Calculated properties

We ran LDA on TiZrPb₂O₆ (Pmm2, no. 25) (+0.5% biaxial strain in the (100) plane) and found that its cell volume per atom is 13.3 Å^3/atom.

We ran r²SCAN on GeSi₇C₈ (P3m1, no. 156) and found that its electron effective mass m* is 0.36 m0.

When CaPbHfTiO6 (Pm) (at 12 GPa) is calculated with WC (remark: doubtful: the cells may differ in a second way, such as a distortion that only some of them made, so their differences needn't come from the stated change), the hole conductivity effective mass (directional harmonic mean) is 1.475 m0.

When Al₂HgS₄ (P-42m, no. 111) is calculated with GGA-PBE, the ΔEf is -0.82 eV per atom.